First-principles data

We ran PET-OMat-S (machine-learned potential) on Zn₃S₂Se (R3m) and found that its mean lattice thermal conductivity at 300 K is 11.68 W/(m K), its lattice thermal conductivity across the c axis at 300 K is 12.78 W/(m K), its lattice thermal conductivity along the c axis at 300 K is 9.494 W/(m K) and its mean lattice thermal conductivity at 300 K with a single isotope of each element is 12.11 W/(m K). We ran PET-OMat-S (machine-learned potential) on Ag₂BiAsO₆ (C2) (-1.2% [100] uniaxial strain) and found that its volume is 14.4 Å³ per atom. When Sc₂HfO₂ (Immm) (same cell size and shape as Sc₂HfN₂) is calculated with OFR2, the density of states within about 0.2 eV of the Fermi level is 0.693 states/eV per atom. We ran PET-OMAD-S (machine-learned potential) on CaMgCdSb2 (Cm) and found that its shear modulus (Hill average) is 23.86 GPa, its Young's modulus (Hill average) is 60.24 GPa, its highest zone-centre vibration of the computed cell is 244.5 cm⁻¹, its energy of mixing from CaMg2Sb2 and CaCd2Sb2 in the P-3m1 structure is -10.11 meV/atom, its Poisson's ratio (Hill average) is 0.263 and its longitudinal speed of sound in a polycrystal is 3.832 km/s.